Calculated properties

Q: What does HSE06 give for Sc2PS in P4/mmm (remark: doubtful: it includes the strain energy of another functional's geometry)?
A: The formation energy referenced to the Fm-3m phases of ScS and ScP is -69.81 meV atom⁻¹.